Computed values

Calculations on C₆H₁₁NO₂ (P1̄) (+1.5% uniaxial strain along [010], other dimensions held) with r2SCANh (remark: doubtful: a label or description may not fit the structure that was computed) yield a calculated bandgap of 6.26 eV.

With r2SCAN+SOC, we obtain for B2 MnPd (Pm-3m) (-2% biaxial strain in the (111) plane) (remark: not the ground state) a calculated bandgap of 0.00 eV. As measured, unstrained MnPd (P4/mmm) has a band gap of 0 eV (metallic, no gap).

With optB86b-vdW, we obtain for Al₃Ir₃Si (R3̄m) (remark: doubtful: it includes the strain energy of another functional's geometry) a ΔEf of -0.65 eV per atom.

With r2SCAN meta-GGA, we obtain for CuPt₆Cr (P4/mmm) (P4/mmm order with 33% unlike pairs) (remark: doubtful: it includes the strain energy of another functional's geometry) an energy difference ΔE with respect to the Fm3̄m ordered configuration of -12.46 meV atom⁻¹.

With rev-vdW-DF2, we obtain for VP₂O₆F₂ (P3̄) a V/N of 12.7 Å3/atom.

Calculations on HfBaSb₂O₈ (C2/m) with MACE-MPA-0+D3(BJ) (machine-learned potential) yield a V/N of 17.2 Å3/atom.

With SCAN, we obtain for Au₃SrBa (Amm2) a calculated bandgap of 0.00 eV.

With DFT-LDA, we obtain for PdNb₂S₄ (C2/m) a ΔEf of -1.18 eV per atom.

With DFT-LDA, we obtain for Pt₆MnMg₅ (Immm) (remark: not the ground state) a near-Fermi-level density of states (DOS, window half-width ≈ 0.4 eV) of 0.276 states/eV per atom, a spin polarization near EF of -6.20 % and a highest spin moment of any atom of 3.679 μB.

Calculations on PdNiSrGeSi (Pma2) with r2SCAN meta-GGA yield a density of 6.571 g/cm^3, a ⟨dNN⟩ of 2.565 angstrom, a cell parameter a of 5.982 angstrom, a unit cell dimension b of 9.803 angstrom, a c of 6.092 angstrom and an average distance from the Ge site to its 7 nearest neighbors of 2.674 angstrom.

Calculations on Pb₄BeMgS₆ (Cm) with PET-MAD-S 1.6 (machine-learned potential) yield a frequency of the lowest Γ-point optical mode (negative values denote imaginary frequencies) of 39.66 cm⁻¹.

With TM, we obtain for BiInSb2Te6 (C2) (Imm2 order with 42% unlike pairs) a near-Fermi-level density of states (DOS, window half-width ≈ 0.4 eV) of 0.443 states/eV per atom.

Calculations on Pd2Ge (P63/mmc) with RPA@r2SCAN yield a ΔEf of -0.41 eV per atom.

With r2SCAN+rVV10, we obtain for Ti₂InYO₇ (Imma) a V/N of 11.4 Å3/atom.

Calculations on Mn2IrO4 (P2/m) with HSE06 hybrid DFT yield a calculated bandgap of 1.90 eV.

With MACE-MPA-0+D3(BJ) (machine-learned potential), we obtain for ordered GaTe₀.₅S₀.₅ (P3̄m1) (P-3m1 order with 0% unlike pairs) a V/N of 25.0 Å3/atom.

With r2SCAN meta-GGA, we obtain for ZnSbAs (P213) (at 1 GPa) a V/N of 21.9 Å3/atom.

With AM05, we obtain for Mn2CSb (P63/mmc) a net magnetic moment μ of 0.92 μB per atom.

With r2SCAN meta-GGA, we obtain for K₂CsCl₃ (P3̄m1) a V/N of 34.7 Å3/atom.

With SevenNet-0 (machine-learned potential), we obtain for Cu₆Ge (R3̄m) (at 6 GPa) a V/N of 11.9 Å3/atom.

With v2-sregTM, we obtain for BeZn4Te5 (I-4) (on the lattice of BeCd4Te5) a calculated direct gap Eg,dir of 1.378 eV.

With MS0, we obtain for V2Ni3 (I4/mmm) (remark: doubtful: it includes the strain energy of another functional's geometry) a ΔEf of -0.18 eV per atom.

Calculations on Ti2TaMoC3 (P-1) (P-1 order with 80% unlike pairs) with r2SCAN+D3(BJ)-ATM (remark: doubtful: it includes the strain energy of another functional's geometry) yield a ΔEf of -0.75 eV per atom.

Calculations on InNb₂Hf (P4/mmm) with r2SCAN meta-GGA yield a near-Fermi-level density of states (DOS, window half-width ≈ 0.2 eV) of 0.897 states/eV per atom.

Calculations on SiC (P3m1) (+0.75% shear strain between [11-20] and [0001]) with MACE-MPA-0 (machine-learned potential) yield a strain energy per atom of 0.250 meV atom⁻¹ and a shear stress of 1.016 GPa.

With SevenNet-0 (machine-learned potential), we obtain for ZnAgSbO₄ (I4̄) a ΔEf of -1.03 eV per atom.

Calculations on Bi6TeO12 (R-3) with HSE06 hybrid DFT yield a calculated direct gap Eg,dir of 3.716 eV.

Calculations on C₁₂H₁₆NiO₂S₈ (P1̄) with rVV10 yield a cell parameter a of 7.620 angstrom, a unit cell dimension b of 8.005 angstrom, a c of 8.738 angstrom, a density of 1.792 g/cm^3 and a ⟨dNN⟩ of 1.307 angstrom.

With r2SCAN meta-GGA, we obtain for VCuO₃ (Im3̄) a near-Fermi-level density of states (DOS, window half-width ≈ 0.4 eV) of 0.499 states/eV per atom.

With DFT-LDA, we obtain for Heusler Co₂FeGe a net magnetic moment μ of 1.28 μB per atom. As measured, it has a saturation moment per atom of 1.48 μB (Heusler).

Calculations on SbAlO₃ (R3m) with vdW-DF-cx+U+SOC yield a calculated direct gap Eg,dir of 3.175 eV.

With BLYP+D3, we obtain for Zn4SnSiO8 (P3m1) a calculated direct gap Eg,dir of 1.253 eV.